monoclinic Ti4CrMoN6 [C2/m], +3.6% [100] uniaxial strain, lateral dimensions fixed by PBEsol -> average distance from each atom to its closest neighbor 2.091 Å, d_min(Mo–first shell) 2.152 Å, maximum first-shell Mo–neighbour separation r_max 2.222 Å
rock-salt MgO by GW (G0W0 from PBE) -> calculated direct band gap 7.174 eV [experiment: band gap = 7.7 eV (rock salt)]
monoclinic BaLaBiCl8 [C2], under uniaxial strain of +1% in the [010] direction by PBEsol -> lattice constant a 8.575 Å, lattice parameter b 12.72 Å, lattice parameter c 5.349 Å, theoretical density 4.498 g/cc, average distance from each atom to its closest neighbor 2.864 Å, d_min(La–first shell) 2.835 Å
SnSi3O8 [Immm] by LDA (remark: doubtful: it includes the strain energy of another functional's geometry) -> enthalpy of formation -2.68 eV/atom